Relaxed structures from a DFT study of POF3 adsorbed on Rh(100)

They can include metastable forms and reference structures, such as a clean host or a free molecule. Learned potentials proposed many of the starting structures, and made any amorphous part.

A slab (F3OPRh80), relaxed in rev-vdW-DF2 with the first 48 atoms held:
85
Lattice="10.7803 0 0 0 10.7803 0 0 0 25" pbc="T T F"
Rh 0 0 6
Rh 2.695 0 6
Rh 5.39 0 6
Rh 8.085 0 6
Rh 0 2.695 6
Rh 2.695 2.695 6
Rh 5.39 2.695 6
Rh 8.085 2.695 6
Rh 0 5.39 6
Rh 2.695 5.39 6
Rh 5.39 5.39 6
Rh 8.085 5.39 6
Rh 0 8.085 6
Rh 2.695 8.085 6
Rh 5.39 8.085 6
Rh 8.085 8.085 6
Rh 1.347 1.347 7.906
Rh 4.043 1.347 7.906
Rh 6.738 1.347 7.906
Rh 9.433 1.347 7.906
Rh 1.347 4.043 7.906
Rh 4.043 4.043 7.906
Rh 6.738 4.043 7.906
Rh 9.433 4.043 7.906
Rh 1.347 6.738 7.906
Rh 4.043 6.738 7.906
Rh 6.738 6.738 7.906
Rh 9.433 6.738 7.906
Rh 1.347 9.433 7.906
Rh 4.043 9.433 7.906
Rh 6.738 9.433 7.906
Rh 9.433 9.433 7.906
Rh 0 0 9.811
Rh 2.695 0 9.811
Rh 5.39 0 9.811
Rh 8.085 0 9.811
Rh 0 2.695 9.811
Rh 2.695 2.695 9.811
Rh 5.39 2.695 9.811
Rh 8.085 2.695 9.811
Rh 0 5.39 9.811
Rh 2.695 5.39 9.811
Rh 5.39 5.39 9.811
Rh 8.085 5.39 9.811
Rh 0 8.085 9.811
Rh 2.695 8.085 9.811
Rh 5.39 8.085 9.811
Rh 8.085 8.085 9.811
Rh 6.738 1.346 11.733
Rh 1.348 1.352 11.736
Rh 4.05 1.352 11.727
Rh 9.425 1.352 11.727
Rh 1.347 4.041 11.731
Rh 4.042 4.045 11.729
Rh 6.738 4.044 11.725
Rh 9.434 4.045 11.729
Rh 1.347 6.729 11.733
Rh 6.738 6.74 11.731
Rh 4.029 6.751 11.748
Rh 9.446 6.751 11.748
Rh 1.348 9.43 11.73
Rh 4.043 9.43 11.73
Rh 6.738 9.433 11.734
Rh 9.433 9.43 11.73
Rh 5.395 0.005 13.557
Rh 8.081 0.005 13.557
Rh 2.708 2.702 13.556
Rh 5.393 2.696 13.554
Rh 8.083 2.696 13.554
Rh 10.768 2.702 13.556
Rh 2.7 5.376 13.553
Rh 5.391 5.388 13.555
Rh 8.084 5.388 13.555
Rh 10.775 5.376 13.553
Rh 2.741 8.087 13.634
Rh 5.396 8.085 13.554
Rh 8.079 8.085 13.554
Rh 10.735 8.086 13.634
Rh 0.009 10.779 13.571
Rh 2.686 10.779 13.57
O 1.348 8.474 15.079
P 1.345 10.165 15.556
F 1.344 0.992 16.02
F 0.128 9.873 16.549
F 2.567 9.877 16.545

A slab (F3OPRh80), relaxed in rev-vdW-DF2 with the first 48 atoms held:
85
Lattice="10.7803 0 0 0 10.7803 0 0 0 25" pbc="T T F"
Rh 0 0 6
Rh 2.695 0 6
Rh 5.39 0 6
Rh 8.085 0 6
Rh 0 2.695 6
Rh 2.695 2.695 6
Rh 5.39 2.695 6
Rh 8.085 2.695 6
Rh 0 5.39 6
Rh 2.695 5.39 6
Rh 5.39 5.39 6
Rh 8.085 5.39 6
Rh 0 8.085 6
Rh 2.695 8.085 6
Rh 5.39 8.085 6
Rh 8.085 8.085 6
Rh 1.347 1.347 7.906
Rh 4.043 1.347 7.906
Rh 6.738 1.347 7.906
Rh 9.433 1.347 7.906
Rh 1.347 4.043 7.906
Rh 4.043 4.043 7.906
Rh 6.738 4.043 7.906
Rh 9.433 4.043 7.906
Rh 1.347 6.738 7.906
Rh 4.043 6.738 7.906
Rh 6.738 6.738 7.906
Rh 9.433 6.738 7.906
Rh 1.347 9.433 7.906
Rh 4.043 9.433 7.906
Rh 6.738 9.433 7.906
Rh 9.433 9.433 7.906
Rh 0 0 9.811
Rh 2.695 0 9.811
Rh 5.39 0 9.811
Rh 8.085 0 9.811
Rh 0 2.695 9.811
Rh 2.695 2.695 9.811
Rh 5.39 2.695 9.811
Rh 8.085 2.695 9.811
Rh 0 5.39 9.811
Rh 2.695 5.39 9.811
Rh 5.39 5.39 9.811
Rh 8.085 5.39 9.811
Rh 0 8.085 9.811
Rh 2.695 8.085 9.811
Rh 5.39 8.085 9.811
Rh 8.085 8.085 9.811
Rh 1.349 1.349 11.731
Rh 4.048 1.341 11.742
Rh 6.733 1.341 11.742
Rh 9.431 1.349 11.731
Rh 1.346 4.043 11.733
Rh 4.039 4.043 11.729
Rh 6.741 4.043 11.729
Rh 9.434 4.043 11.733
Rh 1.346 6.736 11.733
Rh 4.041 6.74 11.732
Rh 6.739 6.74 11.732
Rh 9.434 6.736 11.733
Rh 1.349 9.431 11.731
Rh 4.048 9.438 11.744
Rh 6.732 9.438 11.744
Rh 9.431 9.431 11.731
Rh 5.39 2.708 13.543
Rh 0 0 13.551
Rh 2.679 0 13.551
Rh 5.39 0.005 13.625
Rh 8.101 0 13.551
Rh 0 2.694 13.557
Rh 2.696 2.695 13.556
Rh 8.084 2.695 13.555
Rh 0 5.39 13.557
Rh 2.696 5.39 13.557
Rh 5.39 5.386 13.551
Rh 8.085 5.39 13.557
Rh 0 8.086 13.556
Rh 2.694 8.085 13.556
Rh 5.39 8.068 13.553
Rh 8.086 8.085 13.556
O 5.39 10.701 15.966
P 5.416 1.016 16.934
F 4.234 2.002 16.917
F 6.636 1.952 16.91
F 5.41 0.549 18.405

A slab (F3OPRh80), relaxed in rev-vdW-DF2 with the first 48 atoms held:
85
Lattice="10.7803 0 0 0 10.7803 0 0 0 25" pbc="T T F"
Rh 0 0 6
Rh 2.695 0 6
Rh 5.39 0 6
Rh 8.085 0 6
Rh 0 2.695 6
Rh 2.695 2.695 6
Rh 5.39 2.695 6
Rh 8.085 2.695 6
Rh 0 5.39 6
Rh 2.695 5.39 6
Rh 5.39 5.39 6
Rh 8.085 5.39 6
Rh 0 8.085 6
Rh 2.695 8.085 6
Rh 5.39 8.085 6
Rh 8.085 8.085 6
Rh 1.347 1.347 7.906
Rh 4.043 1.347 7.906
Rh 6.738 1.347 7.906
Rh 9.433 1.347 7.906
Rh 1.347 4.043 7.906
Rh 4.043 4.043 7.906
Rh 6.738 4.043 7.906
Rh 9.433 4.043 7.906
Rh 1.347 6.738 7.906
Rh 4.043 6.738 7.906
Rh 6.738 6.738 7.906
Rh 9.433 6.738 7.906
Rh 1.347 9.433 7.906
Rh 4.043 9.433 7.906
Rh 6.738 9.433 7.906
Rh 9.433 9.433 7.906
Rh 0 0 9.811
Rh 2.695 0 9.811
Rh 5.39 0 9.811
Rh 8.085 0 9.811
Rh 0 2.695 9.811
Rh 2.695 2.695 9.811
Rh 5.39 2.695 9.811
Rh 8.085 2.695 9.811
Rh 0 5.39 9.811
Rh 2.695 5.39 9.811
Rh 5.39 5.39 9.811
Rh 8.085 5.39 9.811
Rh 0 8.085 9.811
Rh 2.695 8.085 9.811
Rh 5.39 8.085 9.811
Rh 8.085 8.085 9.811
Rh 1.347 1.348 11.726
Rh 4.047 1.35 11.736
Rh 6.733 1.35 11.736
Rh 9.433 1.348 11.726
Rh 1.347 4.043 11.731
Rh 4.035 4.039 11.73
Rh 6.745 4.039 11.73
Rh 9.433 4.043 11.731
Rh 1.345 6.738 11.729
Rh 4.032 6.74 11.732
Rh 6.748 6.74 11.732
Rh 9.435 6.738 11.729
Rh 1.353 9.434 11.728
Rh 9.427 9.434 11.728
Rh 4.058 9.42 11.756
Rh 6.722 9.42 11.756
Rh 2.692 0.007 13.555
Rh 5.39 0.018 13.564
Rh 8.088 0.007 13.555
Rh 0 2.696 13.555
Rh 2.687 2.693 13.554
Rh 5.39 2.699 13.569
Rh 8.093 2.692 13.555
Rh 0 5.391 13.556
Rh 2.686 5.385 13.556
Rh 5.39 5.403 13.579
Rh 8.094 5.385 13.556
Rh 0 8.086 13.552
Rh 2.672 8.09 13.557
Rh 5.39 8.089 13.645
Rh 8.108 8.09 13.558
Rh 0 10.777 13.553
O 5.391 7.531 15.539
P 5.397 5.918 15.81
F 5.404 4.206 16.002
F 4.144 5.963 16.778
F 6.657 5.971 16.77

A slab (F3OPRh80), relaxed in rev-vdW-DF2 with the first 48 atoms held:
85
Lattice="10.7803 0 0 0 10.7803 0 0 0 25" pbc="T T F"
Rh 0 0 6
Rh 2.695 0 6
Rh 5.39 0 6
Rh 8.085 0 6
Rh 0 2.695 6
Rh 2.695 2.695 6
Rh 5.39 2.695 6
Rh 8.085 2.695 6
Rh 0 5.39 6
Rh 2.695 5.39 6
Rh 5.39 5.39 6
Rh 8.085 5.39 6
Rh 0 8.085 6
Rh 2.695 8.085 6
Rh 5.39 8.085 6
Rh 8.085 8.085 6
Rh 1.347 1.347 7.906
Rh 4.043 1.347 7.906
Rh 6.738 1.347 7.906
Rh 9.433 1.347 7.906
Rh 1.347 4.043 7.906
Rh 4.043 4.043 7.906
Rh 6.738 4.043 7.906
Rh 9.433 4.043 7.906
Rh 1.347 6.738 7.906
Rh 4.043 6.738 7.906
Rh 6.738 6.738 7.906
Rh 9.433 6.738 7.906
Rh 1.347 9.433 7.906
Rh 4.043 9.433 7.906
Rh 6.738 9.433 7.906
Rh 9.433 9.433 7.906
Rh 0 0 9.811
Rh 2.695 0 9.811
Rh 5.39 0 9.811
Rh 8.085 0 9.811
Rh 0 2.695 9.811
Rh 2.695 2.695 9.811
Rh 5.39 2.695 9.811
Rh 8.085 2.695 9.811
Rh 0 5.39 9.811
Rh 2.695 5.39 9.811
Rh 5.39 5.39 9.811
Rh 8.085 5.39 9.811
Rh 0 8.085 9.811
Rh 2.695 8.085 9.811
Rh 5.39 8.085 9.811
Rh 8.085 8.085 9.811
Rh 4.042 1.346 11.73
Rh 6.739 1.346 11.731
Rh 1.343 1.354 11.741
Rh 9.438 1.354 11.742
Rh 1.342 4.038 11.744
Rh 4.041 4.045 11.73
Rh 6.739 4.044 11.731
Rh 9.438 4.038 11.744
Rh 1.349 6.736 11.732
Rh 4.044 6.74 11.733
Rh 6.737 6.739 11.733
Rh 9.431 6.736 11.732
Rh 1.351 9.433 11.729
Rh 4.044 9.432 11.733
Rh 6.736 9.432 11.733
Rh 9.429 9.432 11.729
Rh 0.002 10.766 13.543
Rh 2.693 0 13.555
Rh 5.39 0.001 13.557
Rh 8.086 0 13.556
Rh 0.001 2.69 13.625
Rh 2.711 2.695 13.55
Rh 5.39 2.695 13.551
Rh 8.069 2.695 13.552
Rh 0 5.407 13.553
Rh 2.696 5.39 13.556
Rh 5.39 5.39 13.556
Rh 8.084 5.391 13.556
Rh 0 8.089 13.551
Rh 2.694 8.086 13.557
Rh 5.39 8.085 13.557
Rh 8.086 8.086 13.557
O 10.756 2.769 15.965
F 9.964 0.525 16.918
F 1.544 0.972 16.902
P 0.185 1.694 16.933
F 0.107 2.151 18.404
